First-principles data

Q: What does DFT-r2SCAN give for MnTi4Se8 (space group F-43m)?
A: The states at the Fermi level is 0.48 per eV per atom.

Task: estimate the DFT-r2SCAN result for La5NiPb3 (space group P6_3/mcm).
Answer: states at the Fermi level 0.78 per eV per atom

Task: estimate the DFT-r2SCAN result for Mg2Rh12B7 (space group P-6).
Answer: states at the Fermi level 0.38 per eV per atom

Task: estimate the DFT-r2SCAN result for FeRuSi2 (space group P4/mmm).
Answer: states at the Fermi level 0.18 per eV per atom

Q: What does DFT-r2SCAN give for V (space group Fd-3m)?
A: The states at the Fermi level is 1.53 per eV per atom.

Task: estimate the DFT-r2SCAN result for HfTi2C2 (space group R-3m).
Answer: states at the Fermi level 0.55 per eV per atom

Task: estimate the DFT-r2SCAN result for CaGe3 (space group I4/mmm).
Answer: states at the Fermi level 0.37 per eV per atom

Q: What does DFT-r2SCAN give for CePt3 (space group Pm-3m)?
A: The states at the Fermi level is 0.51 per eV per atom.

Q: What does DFT-r2SCAN give for CoIrVW (space group Pmmm)?
A: The states at the Fermi level is 0.75 per eV per atom.

Q: What does r²SCAN+rVV10 give for NbTe8Zr3 (space group R-3m)?
A: The states at the Fermi level is 0.37 per eV per atom.

Task: estimate the DFT-r2SCAN result for MgNi3Si2 (space group P6_3/mmc).
Answer: states at the Fermi level 0.40 per eV per atom

Task: estimate the DFT-r2SCAN result for Ga4La2MgPd3 (space group P-4m2).
Answer: states at the Fermi level 0.61 per eV per atom

Task: estimate the r²SCAN+rVV10 result for La6GeTe5 (space group C2/m).
Answer: states at the Fermi level 0.52 per eV per atom

Q: What does DFT-r2SCAN give for MoNi3Zn2 (space group P4/mmm)?
A: The states at the Fermi level is 0.54 per eV per atom.

Task: estimate the DFT-r2SCAN result for SrMg2Au4Al (space group R-3m).
Answer: states at the Fermi level 0.40 per eV per atom

Task: estimate the DFT-r2SCAN result for Co2IrMo (space group Cmcm).
Answer: states at the Fermi level 0.50 per eV per atom

Task: estimate the DFT-r2SCAN result for Ag3F8Sn (space group C222).
Answer: states at the Fermi level 0.44 per eV per atom

Q: What does r²SCAN+rVV10 give for As2La6P3Sb (space group C2/m)?
A: The states at the Fermi level is 0.041 per eV per atom.

Task: estimate the DFT-r2SCAN result for Pd6TlV (space group P4/mmm).
Answer: states at the Fermi level 0.56 per eV per atom

Q: What does DFT-r2SCAN give for Ni9SbZn2 (space group P4/mmm)?
A: The states at the Fermi level is 0.57 per eV per atom.

Q: What does DFT-r2SCAN give for Fe7Ta2 (space group Fmmm)?
A: The states at the Fermi level is 0.49 per eV per atom.

Q: What does DFT-r2SCAN give for AgGa2Zn8 (space group C2/m)?
A: The states at the Fermi level is 0.21 per eV per atom.

Q: What does DFT-r2SCAN give for Ag2CuPd (space group P4/mmm)?
A: The states at the Fermi level is 0.33 per eV per atom.

Q: What does DFT-r2SCAN give for LaGeSi (space group Imma)?
A: The states at the Fermi level is 0.47 per eV per atom.